DFT results

At the r2SCAN molecular dynamics level, one impact of a neutral 25 eV Ar atom on silicon (100) (clean p(2×2) buckled-dimer starting surface, added chlorine coverage 13.5 nm⁻²) (normal incidence, impact parameters 1.76 Å to Cl (2.7 Å deep) and 1.50 Å to Si (7.7 Å deep), slab at 0 K, depth measured from the topmost host atom, positive inward) (remark: one trajectory, not a mean) shows a depth of the projectile (at 1.2 fs) of -2.76 Å, a depth of the projectile (at 7.1 fs) of -2.11 Å, a depth of the projectile (at 13 fs) of -1.46 Å, a depth of the projectile (at 19.1 fs) of -0.81 Å, a depth of the projectile (at 25.3 fs) of -0.16 Å and a depth of the projectile (at 31.7 fs) of 0.49 Å.

According to r2SCAN molecular dynamics, one impact of a neutral 50 eV Ar atom on β-Si3N4(0001) with 6.0 NH2 and 6.0 NH per nm² (incident along the normal, aimed at a point 0.1 Å from the highest Si atom, on a line that passes 0.52 Å from H 0.9 Å above the top and 0.98 Å from N at the top, slab at 0 K, depths below the host's highest atom, negative above it) (remark: one trajectory, not a mean) has a depth of the projectile (at 29.3 fs) of -0.01 Å, a depth of the projectile (at 31.8 fs) of 0.17 Å, a depth of the projectile (at 60 fs) of 0.09 Å, a depth of the projectile (at 93.5 fs) of -1.10 Å, a depth of the projectile (at 124.1 fs) of -2.27 Å and a depth of the projectile (at 155.5 fs) of -3.48 Å.

At the r2SCAN molecular dynamics level, one impact of a neutral 25 eV Ar atom on initially bare monoclinic HfO2(-111), after adding 10.7 HF per nm² (incident along the normal, on a line that passes 1.26 Å from H 0.3 Å below the top and 1.79 Å from F 0.2 Å below the top, slab at 0 K, depths below the host's highest atom, negative above it) (remark: one trajectory, not a mean) shows a depth of the projectile (at 1.2 fs) of -2.54 Å, a depth of the projectile (at 7.1 fs) of -1.89 Å, a depth of the projectile (at 13 fs) of -1.24 Å, a depth of the projectile (at 19.1 fs) of -0.59 Å, a depth of the projectile (at 25.6 fs) of 0.05 Å and a depth of the projectile (at 32.8 fs) of 0.67 Å.